Calculated properties

- gas-phase conversion of SiBr4 to SiBr3SiCl3 via silylation by Si2Cl6 with release of SiBrCl3: transition-state theory with Eckart tunneling on PBE0-D3(BJ)//ωB97X-D3(BJ) (remark: not checked against measurements) log₁₀[k_∞(100 °C)/(cm³ molec⁻¹ s⁻¹)] -58.8, log₁₀[k_∞(200 °C)/(cm³ molec⁻¹ s⁻¹)] -49.6, log₁₀[k_∞(300 °C)/(cm³ molec⁻¹ s⁻¹)] -43.6, log₁₀[k_∞(400 °C)/(cm³ molec⁻¹ s⁻¹)] -39.4
- reaction of Zn(C2H5)(OH) with H2O to form Zn(OH)2 and C2H6 in the gas phase: transition-state theory with Eckart tunneling on r2SCAN-D4//ωB97X-D3(BJ) (remark: the same calculation in ωB97M-V missed its lab check on rates) log₁₀[k_∞(100 °C)/(cm³ molec⁻¹ s⁻¹)] -23.3, log₁₀[k_∞(200 °C)/(cm³ molec⁻¹ s⁻¹)] -21.3, log₁₀[k_∞(300 °C)/(cm³ molec⁻¹ s⁻¹)] -19.9, log₁₀[k_∞(400 °C)/(cm³ molec⁻¹ s⁻¹)] -18.9
- gas-phase ligand exchange SiH2Br2 + SiH4 → SiH3Br + SiH3Br: transition-state theory with Eckart tunneling on PBE0-D3(BJ)//ωB97X-D3(BJ) (remark: not checked against measurements) log₁₀[k_∞(100 °C)/(cm³ molec⁻¹ s⁻¹)] -34.8, log₁₀[k_∞(200 °C)/(cm³ molec⁻¹ s⁻¹)] -30.1, log₁₀[k_∞(300 °C)/(cm³ molec⁻¹ s⁻¹)] -27.0, log₁₀[k_∞(400 °C)/(cm³ molec⁻¹ s⁻¹)] -24.8
- formation of SiF3 and SiCl3F from SiF4 and SiCl3 via gas-phase abstraction: transition-state theory with Eckart tunneling on ωB97M-V//ωB97X-D3(BJ) log₁₀[k_∞(100 °C)/(cm³ molec⁻¹ s⁻¹)] -31.9, log₁₀[k_∞(200 °C)/(cm³ molec⁻¹ s⁻¹)] -28.1, log₁₀[k_∞(300 °C)/(cm³ molec⁻¹ s⁻¹)] -25.6, log₁₀[k_∞(400 °C)/(cm³ molec⁻¹ s⁻¹)] -23.8
- MoOCl3 + HI → Mo(OH)Cl3I (addition, gas phase): transition-state theory with Eckart tunneling on ωB97M-V//ωB97X-D3(BJ) (remark: not checked against measurements; may be far slower at low pressure) log₁₀[k_∞(100 °C)/(cm³ molec⁻¹ s⁻¹)] -22.2, log₁₀[k_∞(200 °C)/(cm³ molec⁻¹ s⁻¹)] -20.6, log₁₀[k_∞(300 °C)/(cm³ molec⁻¹ s⁻¹)] -19.4, log₁₀[k_∞(400 °C)/(cm³ molec⁻¹ s⁻¹)] -18.6
- gas-phase oxidative addition of SiH2Cl2 to Mo(CH2CHCHCH2)2 to form Mo(CH2CHCHCH2)2(SiH2Cl)Cl: transition-state theory with Eckart tunneling on PW6B95-D3(BJ)//ωB97X-D3(BJ) (remark: the same calculation in ωB97M-V missed its lab check on rates; in ωB97M-V at 300 °C it's limited by collisions, so only an upper bound; needs a change of spin, so may be far slower; another path, which needs no crossing of spins, may set the rate; overstated, as the saddle lies below the reactants; may be far slower at low pressure) log10(k_∞/cm³ molecule⁻¹ s⁻¹) at 100 °C on the singlet surface -9.6, log10(k_∞/cm³ molecule⁻¹ s⁻¹) at 200 °C on the singlet surface -9.5, log10(k_∞/cm³ molecule⁻¹ s⁻¹) at 300 °C on the singlet surface -9.5, log10(k_∞/cm³ molecule⁻¹ s⁻¹) at 400 °C on the singlet surface -9.5
- gas-phase protolysis Ti(NH2)CpCl2 + NH3 → Ti(NH2)2CpCl + HCl: transition-state theory with Eckart tunneling on r2SCAN-D4//ωB97X-D3(BJ) (remark: the same calculation in ωB97M-V missed its lab check on rates) log₁₀[k_∞(100 °C)/(cm³ molec⁻¹ s⁻¹)] -23.0, log₁₀[k_∞(200 °C)/(cm³ molec⁻¹ s⁻¹)] -20.9, log₁₀[k_∞(300 °C)/(cm³ molec⁻¹ s⁻¹)] -19.5, log₁₀[k_∞(400 °C)/(cm³ molec⁻¹ s⁻¹)] -18.5
- gas-phase oxygen transfer Rh(Me-amd)(CO)2 + N2O → RhO(Me-amd)(CO)2 + N2, Me-amd: N,N'-dimethylacetamidinate: transition-state theory with Eckart tunneling on r2SCAN-D4//ωB97X-D3(BJ) (remark: the same calculation in ωB97M-V missed its lab check on rates; part of the path wasn't followed, so the barrier may be higher; a far lower saddle may exist) log₁₀[k_∞(100 °C)/(cm³ molec⁻¹ s⁻¹)] -35.0, log₁₀[k_∞(200 °C)/(cm³ molec⁻¹ s⁻¹)] -30.3, log₁₀[k_∞(300 °C)/(cm³ molec⁻¹ s⁻¹)] -27.2, log₁₀[k_∞(400 °C)/(cm³ molec⁻¹ s⁻¹)] -25.0
- the gas-phase protolysis MoO(NH2)2Cl2 + NH3 → MoO(NH2)3Cl + HCl: transition-state theory with Eckart tunneling on PBE0-D3(BJ)//ωB97X-D3(BJ) (remark: the same calculation in ωB97M-V missed its lab check on rates; a lower saddle may exist) log₁₀[k_∞(100 °C)/(cm³ molec⁻¹ s⁻¹)] -19.3, log₁₀[k_∞(200 °C)/(cm³ molec⁻¹ s⁻¹)] -18.2, log₁₀[k_∞(300 °C)/(cm³ molec⁻¹ s⁻¹)] -17.4, log₁₀[k_∞(400 °C)/(cm³ molec⁻¹ s⁻¹)] -16.8
- gas-phase Ni(dmap)2 + OH ⟶ Ni(CH3N(CH2)CH2CH(CH3)O)(dmap) + H2O, dmap: 1-dimethylamino-2-propoxide: transition-state theory with Eckart tunneling on r2SCAN-D4//ωB97X-D3(BJ) (ωB97X-V for some structures) (remark: not checked against measurements; overstated, as the saddle lies below the reactants) log₁₀[k_∞(100 °C)/(cm³ molec⁻¹ s⁻¹)] -9.3, log₁₀[k_∞(200 °C)/(cm³ molec⁻¹ s⁻¹)] -9.2, log₁₀[k_∞(300 °C)/(cm³ molec⁻¹ s⁻¹)] -9.2, log₁₀[k_∞(400 °C)/(cm³ molec⁻¹ s⁻¹)] -9.1
- gas-phase oxidative addition of PH3 to Ni(CO)3 to form NiH(PH2)(CO)3: transition-state theory with Eckart tunneling on PW6B95-D3(BJ)//ωB97X-D3(BJ) (remark: the same calculation in ωB97M-V missed its lab check on rates; a far lower saddle may exist; may be far slower at low pressure) log₁₀[k_∞(100 °C)/(cm³ molec⁻¹ s⁻¹)] -29.7, log₁₀[k_∞(200 °C)/(cm³ molec⁻¹ s⁻¹)] -26.2, log₁₀[k_∞(300 °C)/(cm³ molec⁻¹ s⁻¹)] -23.9, log₁₀[k_∞(400 °C)/(cm³ molec⁻¹ s⁻¹)] -22.2
- gas-phase reaction Hf(CH3)2Cp2 + Si(OH)3(Si(OH)3) → Hf(Si(OH)3)(CH3)2Cp + Si(OH)3(cyclo[CHCHCHCHCH]), second reactant: a molecular model of an oxygen vacancy, which is an Si-Si bond; surface modeled: silica: transition-state theory with Eckart tunneling on ωB97M-V//ωB97X-D3(BJ) (remark: not checked against measurements; another of the model's groups binds in the highest saddle, which may lie too low; part of the path wasn't followed, so the barrier may be higher; a far lower saddle may exist) log₁₀[k_∞(100 °C)/(cm³ molec⁻¹ s⁻¹)] -35.6, log₁₀[k_∞(200 °C)/(cm³ molec⁻¹ s⁻¹)] -31.8, log₁₀[k_∞(300 °C)/(cm³ molec⁻¹ s⁻¹)] -29.3, log₁₀[k_∞(400 °C)/(cm³ molec⁻¹ s⁻¹)] -27.6
- reaction of Ta(CH3O)2(OH)3 with H2O to form Ta(CH3O)(OH)4 and CH3OH in the gas phase: transition-state theory with Eckart tunneling on CCSD(T)//ωB97X-D3(BJ) (remark: the same calculation in ωB97M-V missed its lab check on rates; overstated, as the saddle lies below the reactants; its basis overbinds saddles with such heavy atoms, so the barrier is probably too low) log₁₀[k_∞(100 °C)/(cm³ molec⁻¹ s⁻¹)] -13.5, log₁₀[k_∞(200 °C)/(cm³ molec⁻¹ s⁻¹)] -13.5, log₁₀[k_∞(300 °C)/(cm³ molec⁻¹ s⁻¹)] -13.5, log₁₀[k_∞(400 °C)/(cm³ molec⁻¹ s⁻¹)] -13.4
- gas-phase protolysis ScCp3 + CH3OH → Sc(CH3O)Cp2 + CpH: transition-state theory with Eckart tunneling on r2SCAN-D4//ωB97X-D3(BJ) (remark: the same calculation in ωB97M-V missed its lab check on rates; overstated, as the saddle lies below the reactants) log₁₀[k_∞(100 °C)/(cm³ molec⁻¹ s⁻¹)] -9.5, log₁₀[k_∞(200 °C)/(cm³ molec⁻¹ s⁻¹)] -10.0, log₁₀[k_∞(300 °C)/(cm³ molec⁻¹ s⁻¹)] -10.6, log₁₀[k_∞(400 °C)/(cm³ molec⁻¹ s⁻¹)] -11.1
- the gas-phase protolysis RuO(OH)2F2 + H2O → RuO(OH)3F + HF: transition-state theory with Eckart tunneling on PW6B95-D3(BJ)//ωB97X-D3(BJ) (remark: the same calculation in ωB97M-V missed its lab check on rates) log₁₀[k_∞(100 °C)/(cm³ molec⁻¹ s⁻¹)] -17.6, log₁₀[k_∞(200 °C)/(cm³ molec⁻¹ s⁻¹)] -16.8, log₁₀[k_∞(300 °C)/(cm³ molec⁻¹ s⁻¹)] -16.3, log₁₀[k_∞(400 °C)/(cm³ molec⁻¹ s⁻¹)] -15.9
- reaction of MoOCl2I2 with HI to form MoOClI3 and HCl in the gas phase: transition-state theory with Eckart tunneling on PBE0-D3(BJ)//ωB97X-D3(BJ) (remark: the same calculation in ωB97M-V missed its lab check on rates) log₁₀[k_∞(100 °C)/(cm³ molec⁻¹ s⁻¹)] -18.6, log₁₀[k_∞(200 °C)/(cm³ molec⁻¹ s⁻¹)] -17.6, log₁₀[k_∞(300 °C)/(cm³ molec⁻¹ s⁻¹)] -17.0, log₁₀[k_∞(400 °C)/(cm³ molec⁻¹ s⁻¹)] -16.5